O interstitial at SiO2/4H-SiC interfaces on the two polar faces, 0.6 Å into the amorphous SiO2 from interface 2, the C face, (000-1), of 4H-SiC against SiO2, bonded to 2 Si at charge 0, bonded to 2 Si at charge -2 | hybrid DFT (HSE06) (remark: one site in one model; its rebonding leaves an atom further out short of a bond; the defect moves or rebonds away from this site) | net spin moment (charge state -1) 1 μB | length of the O atom's shortest bond, to Si (charge state -1) 1.603 Å | intrinsic atomic orbital (IAO) charge of the O atom (charge state -1) -0.92 e | largest Hirshfeld spin of one atom, on C (charge state -1) 0.58 μB